First-principles data

interstitial H in amorphous In-Ga-Zn oxide (In:Ga:Zn = 2:2:1) (charge -1, as a hydroxyl whose O is bonded to Zn at 2.03 Å, Zn at 2.05 Å, Ga at 2.22 Å, with the next O 2.09 Å from H) was studied in r2SCAN meta-GGA (remark: a learned potential made the glass; this method's wavenumbers just missed their lab check), where its harmonic O-H stretch wavenumber equals 3549 cm-1, its O-H bond length equals 0.976 Å and its Bader charge of H equals 0.59 e. amorphous indium gallium zinc oxide (In:Ga:Zn = 1:1:2 in atomic ratio) with interstitial hydrogen (charge -1, as a hydroxyl whose O is bonded to Ga at 1.88 Å, Zn at 2.03 Å, In at 2.30 Å, with the next O 1.51 Å from H) was studied in r2SCAN meta-GGA (remark: a learned potential made the glass; this method's wavenumbers just missed their lab check), where its harmonic O-H stretch wavenumber equals 2446 cm-1, its O-H bond length equals 1.033 Å and its Bader charge of H equals 0.63 e. H_i in a-InGaZnO$_{4}$ (charge +1, as a hydroxyl whose O is bonded to In at 2.15 Å, In at 2.25 Å, In at 2.51 Å, with the next O 1.84 Å from H) was studied in r2SCAN meta-GGA (remark: a learned potential made the glass; this method's wavenumbers just missed their lab check), where its harmonic O-H stretch wavenumber equals 3249 cm-1, its O-H bond length equals 0.991 Å and its Bader charge of H equals 0.61 e. Within r2SCAN meta-GGA, hydrogen interstitial (H_i) in amorphous In-Sn oxide with In:Sn = 9:1 (charge -1, as a hydroxyl whose O is bonded to In at 2.11 Å, In at 2.16 Å, with the next O 1.68 Å from H) (remark: a learned potential made the glass; this method's wavenumbers just missed their lab check) is found to have a harmonic O-H stretch wavenumber of 3172 cm-1, a O-H bond length of 0.990 Å and a Bader charge of H of 0.61 e. Within r2SCAN meta-GGA, amorphous indium gallium zinc oxide (In:Ga:Zn = 1:1:4 in atomic ratio) with interstitial hydrogen (charge +1, as a hydroxyl whose O is bonded to Zn at 1.98 Å, In at 2.06 Å, with the next O 1.71 Å from H) (remark: a learned potential made the glass; this method's wavenumbers just missed their lab check) is found to have a harmonic O-H stretch wavenumber of 3267 cm-1, a O-H bond length of 0.985 Å and a Bader charge of H of 0.60 e. Within r2SCAN meta-GGA, interstitial H in amorphous In-Ga-Zn oxide (In:Ga:Zn = 1:3:6) (charge +1, as a hydroxyl whose O is bonded to Zn at 1.99 Å, Zn at 2.01 Å, Zn at 2.04 Å, with the next O 2.5 Å from H) (remark: a learned potential made the glass; this method's wavenumbers just missed their lab check) is found to have a harmonic O-H stretch wavenumber of 3661 cm-1, a O-H bond length of 0.971 Å and a Bader charge of H of 0.61 e. hydrogen interstitial (H_i) in amorphous Ga-Zn oxide with Ga:Zn = 1:1 (charge +1, as a hydroxyl whose O is bonded to Ga at 1.89 Å, Ga at 2.15 Å, with the next O 1.65 Å from H) was studied in r2SCAN meta-GGA (remark: a learned potential made the glass; this method's wavenumbers just missed their lab check), where its harmonic O-H stretch wavenumber equals 3030 cm-1, its O-H bond length equals 0.999 Å and its Bader charge of H equals 0.62 e. Within r2SCAN meta-GGA, amorphous indium gallium zinc oxide (In:Ga:Zn = 2:1:2 in atomic ratio) with interstitial hydrogen (charge +1, as a hydroxyl whose O is bonded to In at 2.21 Å, In at 2.32 Å, In at 2.34 Å, with the next O 1.82 Å from H) (remark: a learned potential made the glass; this method's wavenumbers just missed their lab check) is found to have a harmonic O-H stretch wavenumber of 3203 cm-1, a O-H bond length of 0.993 Å and a Bader charge of H of 0.60 e. interstitial H in amorphous In-Ga-Zn oxide (In:Ga:Zn = 5:1:3) (charge +1, as a hydroxyl whose O is bonded to In at 2.18 Å, In at 2.20 Å, Zn at 2.38 Å, with the next O 1.68 Å from H) was studied in r2SCAN meta-GGA (remark: a learned potential made the glass; this method's wavenumbers just missed their lab check), where its harmonic O-H stretch wavenumber equals 3042 cm-1, its O-H bond length equals 0.998 Å and its Bader charge of H equals 0.59 e. amorphous indium gallium zinc oxide (In:Ga:Zn = 5:1:6 in atomic ratio) with interstitial hydrogen (charge +1, as a hydroxyl whose O is bonded to Zn at 2.04 Å, Zn at 2.22 Å, In at 2.52 Å, with the next O 2.19 Å from H) was studied in r2SCAN meta-GGA (remark: a learned potential made the glass; this method's wavenumbers just missed their lab check), where its harmonic O-H stretch wavenumber equals 3668 cm-1, its O-H bond length equals 0.970 Å and its Bader charge of H equals 0.56 e. Within r2SCAN meta-GGA, hydrogen interstitial (H_i) in amorphous In-Ga oxide with In:Ga = 3:1 (charge +1, as a hydroxyl whose O is bonded to In at 2.24 Å, In at 2.40 Å, In at 2.47 Å, with the next O 1.97 Å from H) (remark: a learned potential made the glass; this method's wavenumbers just missed their lab check) is found to have a harmonic O-H stretch wavenumber of 3492 cm-1, a O-H bond length of 0.977 Å and a Bader charge of H of 0.56 e. Within r2SCAN meta-GGA, hydrogen interstitial (H_i) in amorphous In-Ga oxide with In:Ga = 1:5 (charge -1, as a hydroxyl whose O is bonded to Ga at 1.94 Å, Ga at 2.16 Å, with the next O 1.73 Å from H) (remark: a learned potential made the glass; this method's wavenumbers just missed their lab check) is found to have a harmonic O-H stretch wavenumber of 3432 cm-1, a O-H bond length of 0.978 Å and a Bader charge of H of 0.61 e. interstitial H in amorphous In2O3 (charge +1, as a hydroxyl whose O is bonded to In at 2.24 Å, In at 2.35 Å, In at 2.39 Å, with the next O 1.82 Å from H) was studied in r2SCAN meta-GGA (remark: a learned potential made the glass; this method's wavenumbers just missed their lab check), where its harmonic O-H stretch wavenumber equals 3331 cm-1, its O-H bond length equals 0.987 Å and its Bader charge of H equals 0.60 e. interstitial H in amorphous Ga-Zn oxide (Ga:Zn = 1:2) (charge +1, as a hydroxyl whose O is bonded to Zn at 1.97 Å, Zn at 2.07 Å, Zn at 2.08 Å, with the next O 2.33 Å from H) was studied in r2SCAN meta-GGA (remark: a learned potential made the glass; this method's wavenumbers just missed their lab check), where its harmonic O-H stretch wavenumber equals 3626 cm-1, its O-H bond length equals 0.973 Å and its Bader charge of H equals 0.59 e. interstitial H in amorphous In-Zn oxide (In:Zn = 2:1) (charge +1, as a hydroxyl whose O is bonded to In at 2.13 Å, In at 2.16 Å, with the next O 1.73 Å from H) was studied in r2SCAN meta-GGA (remark: a learned potential made the glass; this method's wavenumbers just missed their lab check), where its harmonic O-H stretch wavenumber equals 3191 cm-1, its O-H bond length equals 0.992 Å and its Bader charge of H equals 0.62 e. Within r2SCAN meta-GGA, amorphous indium gallium zinc oxide (In:Ga:Zn = 10:1:1 in atomic ratio) with interstitial hydrogen (charge +1, as a hydroxyl whose O is bonded to In at 2.11 Å, In at 2.13 Å, with the next O 2.21 Å from H) (remark: a learned potential made the glass; this method's wavenumbers just missed their lab check) is found to have a harmonic O-H stretch wavenumber of 3594 cm-1, a O-H bond length of 0.973 Å and a Bader charge of H of 0.59 e. amorphous indium gallium zinc oxide (In:Ga:Zn = 4:1:1 in atomic ratio) with interstitial hydrogen (charge -1, as a hydroxyl whose O is bonded to Zn at 2.06 Å, In at 2.28 Å, In at 2.32 Å, with the next O 2.29 Å from H) was studied in r2SCAN meta-GGA (remark: a learned potential made the glass; this method's wavenumbers just missed their lab check), where its harmonic O-H stretch wavenumber equals 3698 cm-1, its O-H bond length equals 0.969 Å and its Bader charge of H equals 0.57 e. interstitial H in amorphous In-Ga-Zn oxide (In:Ga:Zn = 2:1:3) (charge +1, as a hydroxyl whose O is bonded to Zn at 2.07 Å, In at 2.23 Å, In at 2.30 Å, with the next O 1.88 Å from H) was studied in r2SCAN meta-GGA (remark: a learned potential made the glass; this method's wavenumbers just missed their lab check), where its harmonic O-H stretch wavenumber equals 3356 cm-1, its O-H bond length equals 0.986 Å and its Bader charge of H equals 0.60 e. Within r2SCAN meta-GGA, interstitial H in amorphous In-Ga oxide (In:Ga = 1:1) (charge -1, as a hydroxyl whose O is bonded to Ga at 1.92 Å, In at 2.21 Å, In at 2.65 Å, with the next O 1.54 Å from H) (remark: a learned potential made the glass; this method's wavenumbers just missed their lab check) is found to have a harmonic O-H stretch wavenumber of 2748 cm-1, a O-H bond length of 1.013 Å and a Bader charge of H of 0.61 e. interstitial H in amorphous In-Ga-Zn oxide (In:Ga:Zn = 2:1:1) (charge -1, as a hydroxyl whose O is bonded to Zn at 1.94 Å, Zn at 2.10 Å, In at 2.21 Å, with the next O 1.36 Å from H) was studied in r2SCAN meta-GGA (remark: a learned potential made the glass; this method's wavenumbers just missed their lab check), where its harmonic O-H stretch wavenumber equals 2016 cm-1, its O-H bond length equals 1.060 Å and its Bader charge of H equals 0.62 e. hydrogen interstitial (H_i) in amorphous In-Zn oxide with In:Zn = 1:3 (charge -1, as a hydroxyl whose O is bonded to Zn at 1.95 Å, In at 2.21 Å, In at 2.21 Å, with the next O 1.33 Å from H) was studied in r2SCAN meta-GGA (remark: a learned potential made the glass; this method's wavenumbers just missed their lab check), where its harmonic O-H stretch wavenumber equals 1979 cm-1, its O-H bond length equals 1.060 Å and its Bader charge of H equals 0.62 e. Within r2SCAN meta-GGA, interstitial H in amorphous In-Ga-Zn oxide (In:Ga:Zn = 1:3:2) (charge -1, as a hydroxyl whose O is bonded to Zn at 1.96 Å, Zn at 2.03 Å, In at 2.56 Å, with the next O 2.16 Å from H) (remark: a learned potential made the glass; this method's wavenumbers just missed their lab check) is found to have a harmonic O-H stretch wavenumber of 3560 cm-1, a O-H bond length of 0.974 Å and a Bader charge of H of 0.57 e. hydrogen interstitial (H_i) in amorphous Ga-Zn oxide with Ga:Zn = 2:1 (charge -1, as a hydroxyl whose O is bonded to Ga at 1.93 Å, Ga at 2.09 Å, with the next O 1.97 Å from H) was studied in r2SCAN meta-GGA (remark: a learned potential made the glass; this method's wavenumbers just missed their lab check), where its harmonic O-H stretch wavenumber equals 3587 cm-1, its O-H bond length equals 0.973 Å and its Bader charge of H equals 0.60 e. amorphous indium gallium zinc oxide (In:Ga:Zn = 3:2:1 in atomic ratio) with interstitial hydrogen (charge +1, as a hydroxyl whose O is bonded to In at 2.15 Å, In at 2.19 Å, Zn at 2.42 Å, with the next O 1.75 Å from H) was studied in r2SCAN meta-GGA (remark: a learned potential made the glass; this method's wavenumbers just missed their lab check), where its harmonic O-H stretch wavenumber equals 3321 cm-1, its O-H bond length equals 0.985 Å and its Bader charge of H equals 0.60 e.